[B2GP-PLYP-D3(BJ)//ωB97X-D3(BJ)] Cl⁻ + SnCl3(PH3)⁺ ion-pair channel of gas-phase SnCl4(PH3) under electron impact (remark: not checked against measurements): thermochemical threshold energy at 0 K = 6.79 eV
[B2GP-PLYP-D3(BJ)//ωB97X-D3(BJ)] the gas-phase dissociative ionization e⁻ + Sc(NH2)3 → Sc(NH2)2⁺ + NH2 + 2 e⁻ (remark: not checked against measurements): thermochemical threshold energy at 0 K = 10.17 eV
[PBE0-D3(BJ)//ωB97X-D3(BJ)] gas-phase DEA reaction MoOCl(NH2) + e⁻ → MoO(NH2) + Cl⁻ (remark: not checked against measurements; a ground state's spin is unsure): thermochemical threshold energy at 0 K = 0.88 eV
[ωB97M-V//ωB97X-D3(BJ)] SbCl2⁻ + I dissociation channel of electron attachment to an isolated SbCl2I molecule (remark: not checked against measurements; a ground state's spin is unsure): thermochemical threshold energy at 0 K = 0.14 eV
[r²SCAN-D4//ωB97X-D3(BJ)] the gas-phase dissociative ionization e⁻ + ZrEtCl → ZrEt + Cl⁺ + 2 e⁻ (remark: not checked against measurements; a ground state's spin is unsure): thermochemical threshold energy at 0 K = 18.50 eV
[r²SCAN-D4//ωB97X-D3(BJ)] gas-phase dissociative ionization e⁻ + AlH2(NMe3) → AlH(NMe3)⁺ + H + 2 e⁻ (remark: not checked against measurements): thermochemical threshold energy at 0 K = 8.75 eV
[CCSD(T)//ωB97X-D3(BJ)] the gas-phase dissociative ionization e⁻ + Hf(NMe2)2 → Hf(NMe2) + NMe2⁺ + 2 e⁻ (remark: not checked against measurements; a ground state's spin is unsure; the ion is taken intact, though it has a lower isomer): thermochemical threshold energy at 0 K = 13.01 eV
[B2GP-PLYP-D3(BJ)//ωB97X-D3(BJ)] gas-phase dissociative electron attachment e⁻ + In(dmp) → In⁻ + dmp, dmp: 3-dimethylaminopropyl (remark: not checked against measurements; an atom's spin-orbit lowering may be too small): thermochemical threshold energy at 0 K = 2.30 eV
[PBE0-D3(BJ)//ωB97X-D3(BJ)] appearance of Cl⁺ from gaseous CuHCl under electron impact (co-products: CuH + 2 e⁻) (remark: not checked against measurements; the double hybrid and the other functionals disagree): thermochemical threshold energy at 0 K = 15.52 eV
[PBE0-D3(BJ)//ωB97X-D3(BJ)] gas-phase dissociative ionization e⁻ + In(CH2Ph)Cl2 → InCl2⁺ + CH2Ph + 2 e⁻ (remark: not checked against measurements): thermochemical threshold energy at 0 K = 10.19 eV
[CCSD(T)//ωB97X-D3(BJ)] gas-phase dissociative electron attachment e⁻ + nPrCOOH → CH2C(O)OH + C2H5⁻, parent molecule: butyric acid (remark: not checked against measurements): thermochemical threshold energy at 0 K = 3.87 eV
[PBE0-D3(BJ)//ωB97X-D3(BJ)] gas-phase dissociative electron attachment e⁻ + SnMe3(NSi2H6) → SnMe3 + NSi2H6⁻ (remark: not checked against measurements): thermochemical threshold energy at 0 K = 0.78 eV
[PBE0-D3(BJ)//ωB97X-D3(BJ)] dissociative electron attachment to gas-phase ReH yielding H⁻ and Re (remark: not checked against measurements): thermochemical threshold energy at 0 K = 1.59 eV
[ωB97M-V//ωB97X-D3(BJ)] gas-phase ion-pair formation e⁻ + SnMe3(tBu) → SnMe2(tBu)⁺ + CH3⁻ + e⁻ (remark: not checked against measurements): thermochemical threshold energy at 0 K = 9.10 eV
[PBE0-D3(BJ)//ωB97X-D3(BJ)] gas-phase dissociative electron attachment e⁻ + WO(NMe2)2 → WO(NMe2) + NMe2⁻ (remark: not checked against measurements): thermochemical threshold energy at 0 K = 3.59 eV
[PBE0-D3(BJ)//ωB97X-D3(BJ)] gas-phase dissociative ionization e⁻ + SnCl4(PMe3) → SnCl4⁺ + PMe3 + 2 e⁻ (remark: not checked against measurements): thermochemical threshold energy at 0 K = 12.08 eV
[B2GP-PLYP-D3(BJ)//ωB97X-D3(BJ)] gas-phase dissociative ionization e⁻ + GaCl3(NCMe) → GaCl3 + MeCN⁺ + 2 e⁻, NCMe: acetonitrile (remark: not checked against measurements): thermochemical threshold energy at 0 K = 13.03 eV
[B2GP-PLYP-D3(BJ)//ωB97X-D3(BJ)] gas-phase dissociative electron attachment e⁻ + SiF2(SMe) → SiF(SMe)⁻ + F (remark: not checked against measurements): thermochemical threshold energy at 0 K = 4.12 eV
[CCSD(T)//ωB97X-D3(BJ)] gas-phase dissociative electron attachment e⁻ + Ga(MeCp) → Ga + MeCp⁻ (remark: not checked against measurements): thermochemical threshold energy at 0 K = 1.93 eV
[r²SCAN-D4//ωB97X-D3(BJ)] gas-phase dissociative electron attachment e⁻ + SeH(NEtMe) → Se(NEtMe)⁻ + H (remark: not checked against measurements): thermochemical threshold energy at 0 K = 1.24 eV
[r²SCAN-D4//ωB97X-D3(BJ)] reaction Mo(CO)3(PF3)(g) + e⁻ → Mo(CO)2(PF3)(g) + CO⁺(g) + 2e⁻ (remark: not checked against measurements): thermochemical threshold energy at 0 K = 15.58 eV
[PBE0-D3(BJ)//ωB97X-D3(BJ)] O⁻ + VF⁺ ion-pair channel of gas-phase VOF under electron impact (remark: not checked against measurements): thermochemical threshold energy at 0 K = 12.27 eV
[PBE0-D3(BJ)//ωB97X-D3(BJ)] the gas-phase dissociative electron attachment e⁻ + TiCp(OH)3 → Ti(OH)3 + Cp⁻ (remark: not checked against measurements): thermochemical threshold energy at 0 K = 1.14 eV
[PBE0-D3(BJ)//ωB97X-D3(BJ)] the gas-phase dissociative ionization e⁻ + GaF2 → GaF⁺ + F + 2 e⁻ (remark: not checked against measurements): thermochemical threshold energy at 0 K = 13.37 eV